Simulation summary

| formula | symmetry | case | method | calculated band-gap energy [eV] |
|---|---|---|---|---|
| LaAg2SnGe | I4mm | (100) surface, 6.6 Å film | r2SCAN meta-GGA | 0.00 |
| RbBrF2 | R-3m, #166 | - | optB88-vdW | 2.97 |
| Sr3Al2Si2 | Immm, #71 | (010) face, t_film = 4.8 Å | HSEsol | 0.00 |
| Mg3Y3RhPd2 | P-62m, #189 | (10-10) face, t_film = 19.0 Å | HSE06 hybrid DFT | 0.00 |
| ordered InP0.5As0.5 | Pmn21, #31 | (110) face, t_film = 8.2 Å | DFT (PBEsol) | 0.79 |
| PtBr3 | C2/c, #15 | - | r²SCANh | 1.51 |
| Be3HgTe2S2 | Cmm2, #35 | - | DD-r²SCANH | 1.71 |
| Mg5Zn4 | I4/mmm, #139 | - | HSEsol | 0.00 |